The reaction [C4H7O]* + HfCp(NMe2)3 → NMe2* + [C4H7O]Hf(C5H5)(NMe2)2* (HfCp(NMe2)3 = (cyclopentadienyl)tris(dimethylamido)hafnium) at a full inhibitor layer of butanal (bound by butanal → C4H7O* + ½ H2; 3.8 per nm²), less one molecule per cell, on bare Ru(0001) surface (lateral cell area: 1.57 nm²) was studied in rev-vdW-DF2//r²SCAN+rVV10 (remark: not checked against measurements; from a constrained structure, not a true saddle), where its transition-state energy (relative to the separated reactants) equals 0.29 eV and its activation barrier (from the adsorbed state) equals 1.03 eV. Within r²SCAN+rVV10, AlN (wurtzite), Sr content 4.17% and Si content 4.17% of cation sites (unstressed, disorder represented by a single Al44Sr2Si2N48 quasirandom cell) (remark: this method missed its lab check) is found to have an optical permittivity perpendicular to c of 4.32 and an optical permittivity along c of 4.48. a regular Si-Si bond with added NH near the interface of SiO2 on Si(001) (model 2) (distance from interface 1 into the Si: 1.9 Å) was studied in HISS (remark: one site in one model; a lower structure may be missing; not checked against measurements), where its binding energy (positive if bound) relative to a free NH radical (charge 0 before and after) equals 5.39 eV, its binding energy (positive if bound) relative to a free NH radical (Fermi level at the VBM of Si) equals 5.39 eV, its binding energy (positive if bound) relative to a free NH radical (Fermi level at mid-gap of Si) equals 5.39 eV and its binding energy (positive if bound) relative to a free NH radical (Fermi level at the CBM of Si) equals 5.39 eV. a free-standing (110) film of 10 cation layers cut from rock salt (Fm-3m) MgO (2×2 cell, with 1 H2O taken up on each face per 50 Å² cell) was studied in one-shot HSE06 on r²SCAN+rVV10 orbitals and geometries (remark: this method missed its lab check; sensitive to the arrangement of H; the k-mesh can miss a band edge), where its ionisation energy (from the bulk band edge, mean of both faces) equals 6.61 eV.